DFT results

With HSE06+D3(BJ)//r2SCAN+rVV10, we obtain for a 4-atom Rh cluster on hydroxylated α-Al2O3(0001), with 15.3 bridging OH per nm² (lowest form found, unreacted with the surface) (remark: the same calculation in r2SCAN+rVV10 missed its lab check) an E_b/n relative to isolated adatoms (positive = attractive) of 1.35 eV, an average binding energy per atom of the supported cluster, free-atom reference (positive = bound) of 2.40 eV and a fragmentation energy into adsorbed clusters of 2 and 2 atoms of 2.88 eV. With r2SCAN+rVV10, we obtain for ZrCl4 adsorbed on AlN(0001) with NH2 on 3/4 of the top Al atoms and NH3 on the remaining 1/4 (adsorbed without dissociation, 1.00/nm²) (remark: the slab has an unscreened polarization field) a shortest Zr-N bond length between adsorbate and surface of 2.27 Å, a shortest donor-H-to-acceptor distance in N-H···Cl hydrogen bonds from the surface of 2.12 Å and a largest change in d(Zr–Cl) from the free to the adsorbed molecule of 0.230 Å. With LAK on r2SCAN geometries, we obtain for an O atom (neighbours Ga at 1.88 Å (which has 4 O), Zn at 2.09 Å (5 O), In at 2.21 Å (4 O), In at 2.36 Å (5 O); 3.15 Å from the defect) at an O vacancy (charge +1; the missing O was bonded to 2 In and 1 Zn; nearest metals In at 1.9 Å, In at 1.9 Å, Zn at 2.9 Å, Zn at 3.4 Å and Ga at 3.6 Å) in a-InGaZnO4 (remark: not checked against measurements; a learned potential made the glass; this form is never the stable one in HSE06) an oxygen-17 isotropic hyperfine coupling (HFC) of -80.0 MHz, a ¹⁷O hyperfine tensor eigenvalue closest to zero of -64.0 MHz, an intermediate-magnitude ¹⁷O A-tensor principal component of -64.0 MHz and a ¹⁷O hyperfine principal value (largest in magnitude) of -112 MHz. Calculations on cleavage of chlorine from surface-bound SiCl2I2, with SiClI2 and Cl both staying adsorbed, on TaSi2(10-12) terminated by silicon with rev-vdW-DF2 (remark: this method missed its lab check) yield a forward barrier E_a,fwd, referenced to the adsorbed reactant of 0.36 eV and an E_TS − E(gas-phase reactant) of -0.24 eV. Calculations on rutile TiO2 with 1 Al for Ti and 1 interstitial H in 8 formula units (lowest arrangement found, (110) film clamped to the lattice of MoO2, space group P1, the ideal rutile cell's axes a ≤ b, single domain at 0 K and fixed strain) with r2SCAN+rVV10 with PBEsol's Born charges and ε∞ (remark: this method missed its lab check; undoped rutile TiO2 comes out much too soft) yield a large-signal ε_r (E ⊥ film plane, ±1 MV/cm) of 50.2, an out-of-plane polarization change ΔP_⊥ under a field of 1 MV/cm applied in the stiffer sense of 4.05 μC/cm2 and an out-of-plane W_st at 1 MV/cm (stiffer field polarity) of 1.98 J/cm³. With DFT (r2SCAN), we obtain for an O atom (bonded to 1 In, 1 Ga and 1 Zn; to 1 In, 1 Ga and 2 Zn without the defect; 3.18 Å from the defect) at an O vacancy (charge +2; the missing O was bonded to 1 In and 2 Ga; nearest metals Ga at 2.1 Å, In at 2.4 Å, Ga at 2.5 Å, Ga at 3.2 Å and Ga at 3.4 Å) in amorphous indium gallium zinc oxide with an atomic ratio of In:Ga:Zn = 1:2:1 (remark: not checked against measurements; a learned potential made the glass; without the cell's charged background, about 0.2 eV higher per unit of positive charge; with the core hole its sign may differ) an O 1s binding energy shift without final-state effects, relative to the O average in the defect-free film of 0.48 eV and an initial-state contribution to the O 1s binding energy shift, referenced to the same atom with no defect present of 0.27 eV. With rev-vdW-DF2, we obtain for the reaction SiF2I* → SiF2* + I* on Si-terminated PtSi(011) (axes b < a < c) a d(Si–I) at the transition state for the bond being cleaved of 2.92 Å, an imaginary frequency of the transition state (magnitude, rigid slab) of 95 cm⁻¹, a Q_ads^TS (Bader, net) of 0.01 e and a zero-point energy correction to the forward activation energy of -0.02 eV. Calculations on the reaction MnO(OH)(g) + e⁻ → MnO⁺(g) + OH⁻(g) + e⁻ with ωB97M-V//ωB97X-D3(BJ) (remark: not checked against measurements; spin-contaminated) yield a thermochemical threshold at 0 K of 10.53 eV. Calculations on an inhibitor layer of (dimethylamino)trimethylsilane (bound by SiMe3(NMe2) + H* → SiC3H9* + C2H7N) on hydroxylated monoclinic ZrO2(-111), with 4.5 bridging OH per nm² (1.33 nm² cell) with r2SCAN+rVV10 (remark: this method missed its lab check on layers' densities and losses) yield a saturation density of molecules, until sites are exhausted or further molecules bind over 0.5 eV more weakly than the first of 3.0 molecules per nm². With rev-vdW-DF2, we obtain for substitutional Ge on the Se site in freestanding 1T-PtSe2 monolayer (remark: a lower bound, as the guest's own compounds aren't counted; not checked against measurements) an E_form of the neutral defect, Pt-rich, Ge reference: diamond-structure bulk of 0.60 eV and an E_form of the neutral defect, Se-rich, Ge reference: diamond-structure bulk of 1.04 eV. With ωB97X-D3(BJ), we obtain for the transition state of the gas-phase reaction HfCl4 + Si(NH2)4 → Hf(NH2)Cl3 + SiCl(NH2)3 (singlet path; second reactant: a molecular model of an amino group; surface modeled: silicon nitride) (remark: another of the model's groups binds in the highest saddle, which may lie too low) a Si···Cl separation in the nascent bond of 2.34 Å and a MBO(Si···Cl) for the bond being formed of 0.75. Calculations on subsurface interstitial B under the stepped Mo(321) surface (1.8 B atoms/nm², most stable site 2.15 to 4.3 Å deep) with rev-vdW-DF2 yield a largest shift in a host atom's position of 0.57 Å and an elastic strain energy stored in the host lattice of 1.83 eV. Calculations on polar orthorhombic HfO2 (space group 29) with cation-site Ca at 3.12% and compensating O vacancies on 1.56% of the O sublattice ((001) film, -2% biaxial strain, one Hf31CaO63 SQS) with DFT-PBEsol (remark: not checked against measurements) yield a lattice parameter a of 5.128 Å, a lattice constant b of 4.921 Å and a c of 5.132 Å. With hybrid DFT (HSE06), we obtain for a regular Si-Si bond near the SiO2/Si0.5Ge0.5(001) interface with Si0.5Ge0.5 strained to Si (1.6 Å into the Si0.5Ge0.5 from interface 1, total charge 0, reaction: among the atoms of Si-Si + H2O, a step that breaks Si-Si and O-H and forms Si-O, Si-H and Si-O) (remark: one path at one site in one model; not checked against measurements) an energy change of the reaction (products minus reactants) of 0.33 eV. Calculations on the band of the free N-H stretch of weakly hydrogen-bonded NH2 bonded to Si (one mode per cell) at the reacting site after the step N-HfCl3* + NH3 → N-HfCl2(NH2)* + HCl (earlier: HfCl4 binds at N-H and loses Cl as HCl) on NH2/NH-terminated β-Si3N4(0001) (6.0 NH2 nm⁻², 6.0 NH nm⁻²) (1.5 nm² supercell) with rev-vdW-DF2 (remark: not checked against measurements; the product may have lower forms) yield an IR intensity per cell with the field normal to the surface of 0.7 km/mol. Calculations on a Ga atom (bonded to 4 O; 3.61 Å from the defect) at interstitial H (charge +1; as a hydroxyl; nearest metals Ga at 2.4 Å, In at 2.7 Å, In at 2.8 Å, Ga at 2.9 Å and Zn at 3.0 Å) in amorphous indium gallium zinc oxide with an atomic ratio of In:Ga:Zn = 2:1:1 with DFT (r2SCAN) (remark: not checked against measurements; a learned potential made the glass; without the cell's charged background, about 0.2 eV higher per unit of positive charge; with the core hole its sign may differ) yield a Ga 1s binding energy shift without final-state effects, relative to the Ga average in the defect-free film of 0.27 eV and an initial-state contribution to the Ga 1s binding energy shift, referenced to the same atom with no defect present of 0.03 eV.